Compound & System & Functional & Remark & Result \\
\hline
gas-phase reaction Al(CH3CH(CH2)CH3)I2 → AlHI2 + CH3C(CH2)CH3 & - & rev-vdW-DF2//PBE0-D3(BJ) & the same calculation in ωB97M-V missed its lab check & Δ_rH(298 K) 104.3 kJ/mol \\
the gas-phase reaction Al(dmap)Cl2 → Al(CH3NCH2CH(CH3)O)Cl2 + CH3 & dmap: 1-dimethylamino-2-propoxide & r2SCAN+rVV10//PBE0-D3(BJ) & not checked against measurements & Δ_rH(298 K) 289.2 kJ/mol \\
vapor-phase conversion of Co(CO)₃ and N₂O to CoO(CO)₃ and N₂ via oxygen transfer & - & PBE0-D3(BJ)//ωB97X-D3(BJ) & the same calculation in ωB97M-V missed its lab check on transition metals' reaction enthalpies & Δ_rH(298 K) -64.1 kJ/mol \\
gas-phase reaction Ti(OiPr)4 + H2S → Ti(OiPr)3(SH) + iPrOH & - & ωB97M-V//PBE0-D3(BJ) & not checked against measurements & ΔH_rxn at 298 K 35.5 kJ/mol; free energy change ΔG for the reaction at 298 K, 1 bar 24 kJ/mol; free energy change ΔG for the reaction at 500 K, 1 bar 13 kJ/mol; free energy change ΔG for the reaction at 700 K, 1 bar 2 kJ/mol \\
gas-phase oxidative addition Ru(CH3)Cp(CO) + HI → RuH(CH3)CpI(CO) & - & ωB97M-V//ωB97X-D3(BJ) & this method missed its lab check on transition metals' reaction enthalpies & Δ_rH(298 K) -137.5 kJ/mol; molar Gibbs energy change on reaction at 100 °C and a pressure of 1 bar -75.4 kJ/mol; molar Gibbs energy change on reaction at 200 °C and a pressure of 1 bar -58.6 kJ/mol; molar Gibbs energy change on reaction at 300 °C and a pressure of 1 bar -41.8 kJ/mol; molar Gibbs energy change on reaction at 400 °C and a pressure of 1 bar -25.0 kJ/mol \\
gas-phase reaction RhF3 + H2 → RhHF2 + HF & - & r2SCAN-D4//PBE0-D3(BJ) & not checked against measurements & ΔH_rxn at 298 K -66.3 kJ/mol \\
homogeneous gas reaction in which HfCl₄ and BH₃ swap ligands to yield HfHCl₃ and BH₂Cl & - & r2SCAN-D4//ωB97X-D3(BJ) & not checked against measurements & Δ_rH(298 K) 101.7 kJ/mol \\
gas-phase reaction Sb(tBu)3 → SbH(tBu)2 + Me2C=CH2 & - & ωB97M(2)//PBE0-D3(BJ) & not checked against measurements & ΔH_rxn at 298 K 72.0 kJ/mol \\
gas-phase reaction cyclo[CH2CH2CH2CHCH] → CpH + H2 & - & ωB97M-V//PBE0-D3(BJ) & not checked against measurements & Δ_rH(298 K) 104.1 kJ/mol \\
homogeneous gas reaction in which ScCl₃ and AlI₃ swap ligands to yield ScCl₂I and AlClI₂ & - & ωB97M-V//ωB97X-D3(BJ) & not checked against measurements & Δ_rH(298 K) 1.4 kJ/mol; molar Gibbs energy change on reaction at 100 °C and a pressure of 1 bar -5.7 kJ/mol; molar Gibbs energy change on reaction at 200 °C and a pressure of 1 bar -7.6 kJ/mol; molar Gibbs energy change on reaction at 300 °C and a pressure of 1 bar -9.6 kJ/mol; molar Gibbs energy change on reaction at 400 °C and a pressure of 1 bar -11.6 kJ/mol \\
gas-phase reaction Ni(iPr-dad)2 → Ni(iPr-dad) + iPr-dad & iPr-dad: 1,4-diisopropyl-1,4-diazabutadiene & ωB97M(2)//PBE0-D3(BJ) & not checked against measurements; a ground state's spin is unsure & Δ_rH(298 K) 223.3 kJ/mol \\
gas-phase silylation Si(CH3)3(N(CH3)2) + Si2H6 → CH3Si(CH3)2SiH3 + SiH3N(CH3)2 & - & r2SCAN-D4//ωB97X-D3(BJ) & not checked against measurements & Δ_rH(298 K) 16.0 kJ/mol \\